| compound | symmetry | system | functional | remark | result | experiment |
|---|---|---|---|---|---|---|
| hexagonal-diamond Ge | - | +4.5% [0001]/[11̄00] shear strain | AM05 | - | strain-induced change in total energy 5.615 meV/atom; shearing stress 1.693 GPa | - |
| InGa₃Al₂N₆ | R3, #146 | - | PBEsol | - | frequency of the lowest Γ-point optical mode (negative values denote imaginary frequencies) 126.6 cm-1 | - |
| In₂Ga₃As₃Sb₂ | R3m, #160 | uniaxial strain ε = -0.75% along [0001] | r2SCAN | - | avg. transverse strain ε_T 0.163 % | - |
| MoCoPt₂ | Pmm2, #25 | spin spiral, turn angle 90° | HSE06 | - | calculated bandgap energy 0.0 eV | - |
| Rb2Li2ZrS4 | P1 | - | mBEEF | doubtful: it includes the strain energy of another functional's geometry | heat of formation -1.5 eV/atom | - |
| C₅As₄ | R3c, #161 | at 4 gigapascals | rev-vdW-DF2 | - | average volume per atom 13 Å³/atom | - |
| ScNi₂TaO₆ | R3, #146 | - | PBEsol+SOC | - | magnetic moment 0.0 μB per atom | - |
| CuMn₂O₄ | Fd3̄m, #227 | ferromagnetic alignment | SOGGA11 | - | calculated bandgap energy 0.0 eV | - |
| In₅Ga₃Se₇S | P3m1, #156 | +1.6% isotropic strain within the (0001) plane | GW (G0W0 from PBEsol) | doubtful: a single step from semilocal orbitals may not be sound here | calculated bandgap energy 0.9 eV | - |
| WRuNi₂Ge₂ | P4mm, #99 | - | HSE06 | - | near-Fermi-level density of states (DOS, window half-width ≈ 0.2 eV) 0.227 states/eV per atom; spin polarisation in the vicinity of the Fermi level -0.46 %; largest atomic spin magnetic moment 1.162 Bohr magnetons | - |
| Lu₃CuSiSe₇ | P6₃, #173 | - | HSE06 | - | calculated bandgap energy 2.5 eV | - |
| Ta₂In₂C | R3̄m, #166 | - | PBEsol | - | K_0 144 GPa | - |
| BiNbO₄ | C2/c, #15 | - | r2SCAN | - | heat of formation -2.3 eV/atom | - |
| Tl₂RhF₆ | Fm3̄m, #225 | uniaxial strain ε = -2% along [110] | r2SCAN | - | volumetric mass density 6.712 g/cm^3; average nearest-neighbor distance ⟨d_NN⟩ 2.147 angstrom; shortest Rh nearest-neighbour distance 1.902 angstrom; first-shell Rh bond distance (max.) 1.957 angstrom; avg. transverse strain ε_T 2.080 % | - |
| TlUF6 | R-3 | - | revM06 | - | magnetic moment 0.1 μB per atom | - |
| Co₄In₃Sn₂Sb | P3m1, #156 | - | LDA | doubtful: it includes the strain energy of another functional's geometry | heat of formation 0.0 eV/atom | - |
| CH5NS2 | Pc | at 4 GPa | LDA | - | average volume per atom 10 Å³/atom | - |
| C5N4 | R3c | +2.25% shear strain between [1-100] and [11-20] | HSE06+D3 | doubtful | hole effective mass m_h* harmonically averaged over directions 3.732 m_0 | - |
| MgNi₄Zn₃ | P4/mmm, #123 | - | PBEsol | without LO-TO splitting | highest Γ-point phonon frequency 337 cm-1 | - |
| H₈Mn₃P₂O₁₂ | P2₁/c, #14 | - | PBEsol | not the ground state; doubtful | hole effective mass m_h* harmonically averaged over directions 6.102 m_0 | - |
| MgZn₂Te₃ | Imm2, #44 | - | HSE06 | - | calculated min. direct gap 2.583 eV | - |
| LaLu₂Co₂B₂O₃ | I4/mmm, #139 | - | PET-MAD-S 1.6 (machine-learned potential) | - | G_VRH 80.23 GPa; Young's modulus (Voigt–Reuss–Hill average) 201.8 GPa; single-crystal elastic constant C11 269.6 GPa; single-crystal elastic constant C12 98.17 GPa; single-crystal elastic constant C13 79.32 GPa; single-crystal elastic constant C33 210.2 GPa | - |
| IrNi₂AgO₆ | R3, #146 | - | r2SCAN | doubtful | cell parameter a 5.137 angstrom; c-axis lattice parameter 13.94 angstrom; volumetric mass density 8.034 g/cm^3; average nearest-neighbor distance ⟨d_NN⟩ 1.973 angstrom | - |
| Sc₂Ni₄SiGeC₂ | Amm2, #38 | - | PBEsol | - | heat of formation -0.5 eV/atom | - |
| CaLaAu₂Pb₂ | P3̄m1, #164 | - | LDA | - | near-Fermi-level density of states (DOS, window half-width ≈ 0.2 eV) 0.431 states/eV per atom | - |
| Sr4MgSe5 | I4/mmm | on the lattice of Sr4MgS5 | r2SCAN | - | hole effective mass m_h* harmonically averaged over directions 0.479 m_0 | - |
| SnHgS₂ | P3̄m1, #164 | - | B1WC | - | calculated min. direct gap 1.370 eV | - |
| CeIrCoSi₂ | F222, #22 | - | PBEsol | - | average volume per atom 16 Å³/atom | - |
| PrIrSi | P4/nmm | - | HISS | - | calculated bandgap energy 0.0 eV | - |
| HfZrTi₂V₂Ru₂ | P4̄m2, #115 | at the lattice parameters of HfZrTi₂Mn₂Ru₂ | r2SCAN | - | calculated bandgap energy 0.0 eV | - |
| Mg2SiO4 | Cmc21 | - | HSE06 | - | heat of formation -2.8 eV/atom | Mg2SiO4 (forsterite, Pnma): formation enthalpy -2170.4 kJ/mol (298.15 K) |
| CaAgSb | Pnma, #62 | +0.5% isotropic strain within the (001) plane | PBEsol | - | reflectance at 589 nm 48.30 %; n(589 nm) 4.560; optical constant k at λ = 589 nm 2.091; n(193 nm) 1.262; optical constant k at λ = 193 nm 1.828 | - |